DFT results

aqueous cleavage of the Si-N bond of Si(SiH3)(NH2)2-NHSiH3 (a cluster model of silicon-rich nitride) by HF, 3 extra explicit H2O, [etchant] = 1 M, associative pathway / B3LYP-D4/C-PCM (remark: this method missed its lab check; probably overstates the barrier, as another protonated group would leave first; ωB97M-V's Si-N barriers are far below those from measured etch rates) / Gibbs free energy increase at 25 °C between the two points that define the ωB97M-V barrier 72.4 kJ/mol
aqueous cleavage of the Si-O bond of Si(CH(CH3)2)(OH)2-OSiH3 (a cluster model of a low-k film or a silane's monolayer) by OH⁻, 3 extra explicit H2O, [etchant] = 1 M, associative pathway / B3LYP-D4/C-PCM (remark: this method missed its lab check) / Gibbs free energy increase at 25 °C between the two points that define the ωB97M-V barrier 71.7 kJ/mol
cleavage of the Si–Si bond in the Si cluster model Si(SiH<sub>3</sub>)F<sub>2</sub>-SiH<sub>3</sub> by HF in water, 1 further explicit water, etchant at 1 mol/L, direct path with no adduct / B3LYP-D4/C-PCM (remark: this method missed its lab check) / Gibbs free energy increase at 25 °C between the two points that define the ωB97M-V barrier 141.2 kJ/mol
H<sub>3</sub>O⁺-assisted cleavage of the Si-Si bond in the silicon model cluster Si(SiH<sub>3</sub>)<sub>2</sub>(OH)-SiH<sub>3</sub> by HF in water, 3 extra explicit H2O, [preassociated etchant] = 1 M, associative mechanism / B3LYP-D4/C-PCM (remark: this method missed its lab check) / Gibbs free energy increase at 25 °C between the two points that define the ωB97M-V barrier 133.6 kJ/mol
aqueous-phase Si-C bond scission by acidic hydrolysis (H<sub>3</sub>O⁺) in the Si(CH<sub>2</sub>SiH<sub>3</sub>)(OH)<sub>2</sub>-CH<sub>2</sub>SiH<sub>3</sub> cluster model of SiC or SiCO, with 3 extra water molecules treated explicitly, 1 mol L⁻¹ etchant, direct pathway involving no adduct / B3LYP-D4/C-PCM (remark: this method missed its lab check; a lower path may exist; probably too high, as the hydronium must stay beside the bond) / Gibbs free energy increase at 25 °C between the two points that define the ωB97M-V barrier 154.5 kJ/mol
H<sub>3</sub>PO<sub>4</sub>-assisted hydrolysis of the Si–Si bond in the silicon cluster model SiH(SiH<sub>3</sub>)(OH)-SiH<sub>3</sub> in aqueous solution, 3 extra explicit H2O, [etchant] = 1 M, associative pathway / B3LYP-D4/C-PCM (remark: this method missed its lab check) / Gibbs free energy increase at 25 °C between the two points that define the ωB97M-V barrier 122.3 kJ/mol
Si–H bond cleavage by H2O in the SiH<sub>2</sub>(GeH<sub>3</sub>)–H cluster model of SiGe in aqueous solution, in neat water with 3 additional explicit waters, direct route without adduct formation / B3LYP-D4/C-PCM (remark: this method missed its lab check) / Gibbs free energy increase at 25 °C between the two points that define the ωB97M-V barrier 143.8 kJ/mol
the aqueous cleavage of the Si-C bond of Si(OH)2F-CH2SiH3 (a cluster model of SiC or SiCO) by HF, 3 further explicit waters, etchant at 1 mol/L, direct path with no adduct / B3LYP-D4/C-PCM (remark: this method missed its lab check) / Gibbs free energy increase at 25 °C between the two points that define the ωB97M-V barrier 174.1 kJ/mol
aqueous cleavage of the Hf-O bond of Hf(OH)3-OAl(OH)2(H2O) (a cluster model of doped or mixed HfO2) by water, model with 3 extra explicit waters, bond hydrolysis in pure water / B3LYP-D4/C-PCM (remark: this method missed its lab check; the metal has fewer neighbors than in many solids, so may react far more easily than its film; the metal may hold too few waters; ωB97M-V's barriers on metals are below measured ones; forms with a further bridge, which can be much lower, were left out) / Gibbs free energy increase at 25 °C between the two points that define the ωB97M-V barrier 50.3 kJ/mol
wet-etch step in which aqueous H2O2 breaks the Nb-O bond of the Nb2O5 cluster model NbO(OH)2-ONbO(OH)2 while keeping its own O-O bond, 3 additional explicit waters, etchant concentration 1 mol/L, via initial coordination of the entering group to the metal / B3LYP-D4/C-PCM (remark: this method missed its lab check; the metal has fewer neighbors than in many solids, so may react far more easily than its film; the metal may hold too few waters; ωB97M-V's barriers on metals are below measured ones; forms with a further bridge, which can be much lower, were left out) / Gibbs free energy increase at 25 °C between the two points that define the ωB97M-V barrier 6.4 kJ/mol
SiO<sub>2</sub> etching in water (cluster SiF<sub>3</sub>-OSi(OH)<sub>3</sub>, Si-O bond broken by 2 HF), 3 extra explicit H2O, [preassociated etchant] = 1 M, associative mechanism / B3LYP-D4/C-PCM (remark: this method missed its lab check) / Gibbs free energy increase at 25 °C between the two points that define the ωB97M-V barrier 22.6 kJ/mol
cleavage by aqueous HF of the Ta–N bond in a TaO(OH)<sub>2</sub>-NHTaO(OH)<sub>2</sub> cluster modeling the oxidized surface of tantalum nitride, 3 added explicit waters, c(etchant) = 1 mol/L, via initial addition of the new group to the metal / B3LYP-D4/C-PCM (remark: this method missed its lab check; B3LYP-D4 and ωB97M-V disagree, so the saddle may be misplaced; a lower path may exist; the metal has fewer neighbors than in many solids, so may react far more easily than its film; the metal may hold too few waters; ωB97M-V's barriers on metals are below measured ones; forms with a further bridge, which can be much lower, were left out) / Gibbs free energy increase at 25 °C between the two points that define the ωB97M-V barrier 111.7 kJ/mol
the aqueous cleavage of the Si-H bond of SiH(SiH3)2-H (a cluster model of silicon) by HF2⁻, 3 further explicit waters, etchant at 1 mol/L, associative path / B3LYP-D4/C-PCM (remark: this method missed its lab check) / Gibbs free energy increase at 25 °C between the two points that define the ωB97M-V barrier 94.5 kJ/mol
Ge–Si bond scission in aqueous GeH<sub>2</sub>(SiH<sub>3</sub>)-SiH<sub>3</sub>, a molecular model of SiGe, by H2O with the aid of H<sub>3</sub>PO<sub>4</sub>, with 3 extra water molecules treated explicitly, 1 mol L⁻¹ etchant, direct pathway involving no adduct / B3LYP-D4/C-PCM (remark: this method missed its lab check; ωB97M-V's barriers for Ge and SiGe are far above those from measured etch rates) / Gibbs free energy increase at 25 °C between the two points that define the ωB97M-V barrier 208.0 kJ/mol
the aqueous cleavage of the Si-N bond of Si(NH2)2(OH)-NH2 (a cluster model of silicon nitride) by H3PO4, 3 further explicit waters, etchant at 1 mol/L, associative path / B3LYP-D4/C-PCM (remark: this method missed its lab check; ωB97M-V's Si-N barriers are far below those from measured etch rates) / Gibbs free energy increase at 25 °C between the two points that define the ωB97M-V barrier 32.9 kJ/mol
Si-Si bond cleavage by aqueous HF<sub>2</sub>⁻ in the Si(OSiH<sub>3</sub>)<sub>2</sub>(SiH<sub>3</sub>)-SiH<sub>3</sub> cluster model of silicon beneath its native oxide, 3 extra explicit H2O, [etchant] = 1 M, associative pathway / B3LYP-D4/C-PCM (remark: this method missed its lab check; B3LYP-D4 and ωB97M-V disagree, so the saddle may be misplaced) / Gibbs free energy increase at 25 °C between the two points that define the ωB97M-V barrier 90.4 kJ/mol
the aqueous oxidation of the Si-Si bond of SiF-Si across the dimer of a nine-atom cage cut from Si(100) and capped with H (a cluster model of silicon) by peracetic acid, 3 further explicit waters, etchant at 1 mol/L, multistep oxidation / B3LYP-D4/C-PCM (remark: this method missed its lab check) / Gibbs free energy increase at 25 °C between the two points that define the ωB97M-V barrier 69.6 kJ/mol
aqueous Sc(OH)<sub>2</sub>(H<sub>2</sub>O)-OSc(OH)<sub>2</sub>(H<sub>2</sub>O) + H<sub>3</sub>PO<sub>4</sub> reaction (Sc–O cleavage, Sc<sub>2</sub>O<sub>3</sub> cluster model), 3 added explicit waters, c(etchant) = 1 mol/L, via initial addition of the new group to the metal / B3LYP-D4/C-PCM (remark: this method missed its lab check; the metal has fewer neighbors than in many solids, so may react far more easily than its film; the metal may hold too few waters; ωB97M-V's barriers on metals are below measured ones; forms with a further bridge, which can be much lower, were left out) / Gibbs free energy increase at 25 °C between the two points that define the ωB97M-V barrier 50.4 kJ/mol
aqueous Si(NH<sub>2</sub>)<sub>3</sub>-OSiH<sub>3</sub> + H<sub>3</sub>PO<sub>4</sub> reaction (Si–O cleavage, silicon oxynitride cluster model), 3 extra explicit H2O, [etchant] = 1 M, associative pathway / B3LYP-D4/C-PCM (remark: this method missed its lab check; probably overstates the barrier, as another protonated group would leave first) / Gibbs free energy increase at 25 °C between the two points that define the ωB97M-V barrier 88.8 kJ/mol
Ge–Ge bond scission by OH⁻ in water for the germanium model cluster GeH<sub>2</sub>(OH)–GeH<sub>3</sub>, 3 extra explicit H2O, [etchant] = 1 M, associative pathway / B3LYP-D4/C-PCM (remark: this method missed its lab check; ωB97M-V's barriers for Ge and SiGe are far above those from measured etch rates) / Gibbs free energy increase at 25 °C between the two points that define the ωB97M-V barrier 82.7 kJ/mol
the aqueous oxidation of the Ge-H bond of GeH3-H by peracetic acid, 3 further explicit waters, etchant at 1 mol/L, one-step oxidation / B3LYP-D4/C-PCM (remark: this method missed its lab check; B3LYP-D4 and ωB97M-V disagree, so the saddle may be misplaced; ωB97M-V's barriers for Ge and SiGe are far above those from measured etch rates) / Gibbs free energy increase at 25 °C between the two points that define the ωB97M-V barrier 93.8 kJ/mol
bond-breaking attack by aqueous HF, with H<sub>3</sub>PO<sub>4</sub> present, on the Si–O bond of the low-k SiOCH model cluster Si(OSiH<sub>3</sub>)<sub>2</sub>(CH<sub>3</sub>)–OSiH<sub>3</sub>, 3 extra explicit H2O, [preassociated etchant] = 1 M, associative mechanism / B3LYP-D4/C-PCM (remark: this method missed its lab check) / Gibbs free energy increase at 25 °C between the two points that define the ωB97M-V barrier 81.5 kJ/mol
Si-O bond breaking by HF<sub>2</sub>⁻(aq) in SiO<sub>2</sub> modeled as a Si(OH)<sub>3</sub>-OSiH<sub>3</sub> cluster, no further explicit waters, etchant at 1 mol/L, associative path / B3LYP-D4/C-PCM (remark: this method missed its lab check; with so few waters the separated reactants lie too high, so the etchant seems too reactive) / Gibbs free energy increase at 25 °C between the two points that define the ωB97M-V barrier 54.9 kJ/mol
rupture of the Si–N linkage of Si(OH)<sub>3</sub>–N(SiH<sub>3</sub>)<sub>2</sub> (a molecular model of silicon nitride) on reaction with the F⁻ ion in water, 3 extra explicit H2O, [etchant] = 1 M, associative pathway / B3LYP-D4/C-PCM (remark: this method missed its lab check; ωB97M-V's Si-N barriers are far below those from measured etch rates) / Gibbs free energy increase at 25 °C between the two points that define the ωB97M-V barrier 93.6 kJ/mol